[GGA-PBEsol] LiF in Fm-3m: K0 = 74 GPa [measured: bulk modulus 70 GPa (rocksalt, adiabatic)]
[GGA-PBEsol] P2 Rh2 Sr1 in I4/mmm: K0 = 96 GPa
[PET-OMAD-S (machine-learned potential)] half-Heusler NbFeBi in F-43m: K0 = 157 GPa
[r²SCAN] Ir3 Ti1 in I4/mmm: K0 = 314 GPa
[PET-OMat-S (machine-learned potential)] Al1 Nb3 Ru2 in P4/mmm: K0 = 174 GPa
[GGA-PBEsol] Au1 Y1 in Pm-3m, in the YCu lattice: K0 = 150 GPa
[GGA-PBEsol] C2 Mo1 V1 in R-3m: K0 = 343 GPa
[GGA-PBEsol] Ca1 Ge2 in P-3m1: K0 = 54 GPa
[GGA-PBEsol] half-Heusler ScNiSb: K0 = 115 GPa
[PET-OMat-S (machine-learned potential)] ordered Ta0.5Nb0.5N in P-6m2: K0 = 332 GPa
[GGA-PBEsol] Pt1 Rh1 in P4/mmm: K0 = 294 GPa
[GGA-PBE] β-HgS in F-43m: K0 = 50 GPa [measured: HgS (cinnabar): bulk modulus 19.4 GPa (isothermal, powder XRD)]
[PBE+D3(BJ)] 2H-SnS2, under an applied pressure of 4.5 GPa: K0 = 68 GPa [measured: SnS2 (berndtite, P-3m1): bulk modulus 29 GPa (single crystal, linear P-V fit to 5 GPa, static compression)]
[GGA-PBEsol] Ni1 Sb1 Y1 in F-43m: K0 = 101 GPa
[GGA-PBEsol] B2 LuHg: K0 = 82 GPa
[PET-OMAD-S (machine-learned potential)] In1 Rb1 Te2 in I4/mcm: K0 = 14 GPa
[GGA-PBEsol] rhombohedral Al4C3, +0.5% equibiaxial strain in (0001): K0 = 160 GPa [measured: unstrained Al4C3 (R-3m): bulk modulus 233 GPa]
[LDA] Ni1 W3 in Pm-3m: K0 = 308 GPa
[GGA-PBEsol] bcc Ta: K0 = 209 GPa [measured: bulk modulus 191 GPa (bcc)]
[GGA-PBEsol] wurtzite ZnO in P6_3mc, [0001] axis strained uniaxially by +1.5%: K0 = 143 GPa [measured: unstrained ZnO (P63mc): bulk modulus 144 GPa]
[PET-MAD-S 1.6 (machine-learned potential)] In1 La1 N3 Sc1 in I4mm: K0 = 135 GPa
[r²SCAN] CuAu-type NaBi: K0 = 33 GPa
[GGA-PBEsol] B1 KF: K0 = 34 GPa [measured: bulk modulus 30.28 GPa (rock salt, 295 K, isothermal, from single-crystal constants, ultrasonic pulse)]
[PET-OMAD-S (machine-learned potential)] GaAlP2 in I-42d: K0 = 81 GPa
[GGA-PBEsol] hexagonal HfB2, under an applied pressure of 5 GPa: K0 = 284 GPa [measured: HfB2 (P6/mmm) at ambient pressure: bulk modulus 222 GPa]
[PET-OMAD-S (machine-learned potential)] Bi2 Se3 Te1 Tl2 in Cm: K0 = 35 GPa
[GGA-PBEsol] ordered Mg2Sn0.5Ge0.5 in P4/mmm: K0 = 48 GPa
[GGA-PBEsol] fluorite-type SnO2: K0 = 209 GPa [measured: SnO2 (cassiterite, P42/mnm): bulk modulus 200 GPa (isothermal)]
[PET-OMAD-S (machine-learned potential)] Hf1 Sn1 Te4 in I-4: K0 = 14 GPa
[GGA-PBE] Pt in Fm-3m: K0 = 251 GPa [measured: bulk modulus 278.3 GPa (298 K, isothermal)]
[PET-MAD-S 1.6 (machine-learned potential)] C15 TaV2 in Fd-3m: K0 = 171 GPa [measured: bulk modulus 200 GPa (C15, at low temperatures)]
[LDA] rock-salt BaSe in Fm-3m: K0 = 44 GPa [measured: bulk modulus 36 GPa (rock-salt)]